We ran LAK on r2SCAN geometries on an O atom (bonded to 1 In, 1 Ga and 1 Zn; to 1 In, 1 Ga and 2 Zn without the defect; 2.65 Å from the defect) at an O vacancy holding one H (charge +1; as H on metal; the missing O was bonded to 1 In, 1 Ga and 1 Zn; nearest metals In at 2.0 Å, Zn at 2.0 Å, Ga at 3.4 Å, In at 3.6 Å and Zn at 4.1 Å) in low-density amorphous structure of InGaZnO4 at 4.75 grams per cubic centimetre (remark: such values missed their lab check; a learned potential made the glass; the sign means little, as η is near 1) and found that its ¹⁷O quadrupole coupling constant (C_Q) is -3.11 MHz.